Calculations on zinc-blende AlAs (F-43m) with hybrid DFT (HSE06) yield a total magnetic moment per atom of 0.00 μB per atom.
With r²SCAN+rVV10, we obtain for CrSCl (Pmmn) (remark: the magnetic order is undecided) a total magnetic moment per atom of 1.00 μB per atom.